Simulation summary

Formula; System; Method; Remark; ¹⁷O quadrupolar coupling constant C_Q [MHz]
amorphous InGaZnO₄ generated with a cooling rate of 3 K/ps; "O atom (bonded to 2 In, 1 Ga and 1 Zn; 3.98 Å from the defect) at interstitial H (charge -1; as a hydroxyl; nearest metals Zn at 2.4 Å, Ga at 2.5 Å, In at 2.6 Å, In at 2.7 Å and Zn at 3.0 Å)"; LAK on r2SCAN geometries; "such values missed their lab check; a learned potential made the glass; it may ionize in a larger cell; metals trap two of the electrons, and in HSE06 such forms are almost never as stable as charge +1; includes a lasting rearrangement of the glass"; 2.52